We ran GLLB-SC on In₃GaSe₃S (space group P3m1, no. 156) and found that its average electron effective mass is 0.12 m0. When Ge₉Si₅ (space group R3m, no. 160) ((0001) in-plane biaxial strain of +1.6%) is calculated with PBE, the mean atomic volume is 23 A^3/atom. We ran PBE on Fe₇Co (space group Im3̄m, no. 229) (-2% [110] uniaxial strain) and found that its near-Fermi-level density of states (DOS, window half-width ≈ 0.2 eV) is 0.756 states/eV per atom, its spin polarization near EF is 25.21 %, its highest spin moment of any atom is 2.440 μB, its E_strained − E_unstrained is 3.578 meV/atom and its σ_uniaxial (tensile > 0) is -4.682 GPa. We ran r2SCAN on V₃B₄ (space group Immm, no. 71) (+2% biaxial (010) strain at constant perpendicular cell length) and found that its average nearest-neighbor distance is 1.981 Å, its minimum first-shell coordination distance d_min of B is 1.758 Å and its d_max from B to its first coordination shell is 1.787 Å. When a sheet of Ge2SeTe (+2% biaxial strain in its plane) is calculated with HSE06@PBE, the theoretical minimum direct energy gap is 1.147 eV. When W (space group Im3̄m, no. 229) is calculated with SCAN, the bulk elastic modulus is 341 GPa. Measurements on it find a bulk modulus of 311 GPa (bcc). When Sc3InAl3N7 (space group I4mm) is calculated with PBEsol, the bulk elastic modulus is 212 GPa. When TaNb₃Si₃Ge (space group Pm, no. 6) is calculated with r2SCAN, the a-axis length is 5.038 Å, the b-axis lattice constant is 3.388 Å, the lattice constant c is 7.639 Å, the ρ is 7.852 g/cm3, the average nearest-neighbor distance is 2.585 Å and the conventional unit cell angle β is 90.04 deg. We ran HSE06 on TiSiO₄ (space group Cmmm, no. 65) (+1% biaxial (001) strain at constant perpendicular cell length) and found that its theoretical minimum direct energy gap is 2.664 eV. When Cu₄InGa₃O₈ (space group P3̄m1, no. 164) is calculated with SevenNet-l3i5 (machine-learned potential), the mean atomic volume is 12 A^3/atom. When Ba₂BiTaO₆ (space group Amm2, no. 38) is calculated with PBE (remark: doubtful), the average electron effective mass is 1.09 m0. When InGaAlN₃ (space group P3m1, no. 156) is calculated with PBEsol, the average electron effective mass is 0.15 m0. We ran PBEsol on YTaO₄ (space group I4̄m2, no. 119) and found that its hole effective mass (harmonic mean over directions) is 2.857 m0. We ran PBEsol on LaLuAl2O6 (space group I-42m) and found that its lowest zone-centre optic mode frequency (negative when imaginary) is -154.1 1/cm, its average ε∞ is 4.433, its orientationally averaged refractive index in the long-wavelength limit is 2.105 and its birefringence n∥ − n⊥ relative to the optic axis is 0.073. We ran PBEsol on Ti₂Ga (space group P6₃/mmc, no. 194) (7.5 GPa) and found that its near-Fermi-level density of states (DOS, window half-width ≈ 0.2 eV) is 1.087 states/eV per atom. We ran r2SCAN on ThCr2Si2-type BaPd₂As₂ (remark: doubtful: it includes the strain energy of another functional's geometry) and found that its E_f is -0.8 eV atom⁻¹. When Cs₄Co₂O₅ (space group C2/c, no. 15) is calculated with PBE+U, the mean atomic volume is 23 A^3/atom. We ran GW (G₀W₀@LDA) on CsKMgTe₂ (space group P4̄m2, no. 115) and found that its theoretical minimum direct energy gap is 2.606 eV. When MgCu2-type ScAl₂ (3 GPa) is calculated with PBEsol, the a-axis length is 7.454 Å, the ρ is 3.173 g/cm3, the average nearest-neighbor distance is 2.787 Å, the minimum first-shell coordination distance d_min of Al is 2.635 Å, the d_max from Al to its first coordination shell is 2.635 Å and the change in cell volume is -3.003 %. In the lab, ScAl2 (Cu2Mg type, Fd-3m) at ambient pressure shows a = 7.58 Å. In the lab, ScAl2 (Fd-3m) at ambient pressure shows a density of 3.017 g/cm³ (X-ray density). When Mo₂Se₃Te (space group P3̄m1, no. 164) (ordered, space group P3̄m1, 24% unlike pairs) is calculated with LDA (remark: doubtful: it includes the strain energy of another functional's geometry), the E − E(P3m1 order, 6% unlike pairs) is 1.035 meV/atom. We ran PET-OMAD-S (machine-learned potential) on scheelite-type SrWO₄ (4 GPa) and found that its lowest zone-centre optic mode frequency (negative when imaginary) is 60.73 1/cm. When GeBiSbSe₄ (space group R3m, no. 160) ((0001) in-plane biaxial strain of +1.5%) is calculated with PET-OMat-S (machine-learned potential) (remark: doubtful: it relaxed to a cell whose proportions differ from the given one's by over 8%), the E_strained − E_unstrained is 1.528 meV/atom and the average of the two in-plane principal stresses (tension taken as positive) is 0.632 GPa. When MgLa2Ge2 (space group P4/mbm) (-3% uniaxial strain along [110]) is calculated with LDA, the near-Fermi-level density of states (DOS, window half-width ≈ 0.2 eV) is 0.410 states/eV per atom. We ran PBEsol on Ge3Si7 (space group Imm2) (-1.6% biaxial strain in the (001) plane) (remark: doubtful: the gap is so narrow that the bands may be inverted) and found that its average electron effective mass is 0.26 m0. We ran SevenNet-l3i5 (machine-learned potential) on SrHg₂SnO₅ (space group P3m1, no. 156) (remark: doubtful: it includes the strain energy of another functional's geometry) and found that its E_f is -0.9 eV atom⁻¹. When CaMgGe₂Si₂ (space group R3m, no. 160) (-4.5% [11̄00] uniaxial strain, lateral dimensions fixed) is calculated with PBEsol, the near-Fermi-level density of states (DOS, window half-width ≈ 0.2 eV) is 0.224 states/eV per atom, the E_strained − E_unstrained is 17.59 meV/atom and the σ_uniaxial (tensile > 0) is -6.138 GPa. When CdZnO₂ (space group P4̄m2, no. 115) is calculated with PBEsol, the lowest zone-centre optic mode frequency (negative when imaginary) is 93.59 1/cm. When Zr₃W₃Bi₂ (space group R32, no. 155) is calculated with PBE, the ρ is 12.81 g/cm3, the average nearest-neighbor distance is 2.797 Å, the a-axis length is 7.605 Å, the lattice constant c is 9.651 Å and the mean W-site bond distance (CN = 14) is 3.158 Å. When K4PbI6 (space group Pbam) is calculated with PBE, the theoretical E_gap is 3.1 eV. When Si₂CGe (space group P3m1, no. 156) (+1.6% [112̄0] uniaxial strain) is calculated with PBEsol, the average lateral strain is -0.529 %. We ran MACE-MPA-0 (machine-learned potential) on ScInAl2N4 (space group I-4) (+2% biaxial strain in the (001) plane) and found that its E_strained − E_unstrained is 4.252 meV/atom and its average of the two in-plane principal stresses (tension taken as positive) is 2.568 GPa. When SbGa₃P₄ (space group R3m, no. 160) is calculated with LAK, the near-Fermi-level density of states (DOS, window half-width ≈ 0.2 eV) is 0.275 states/eV per atom.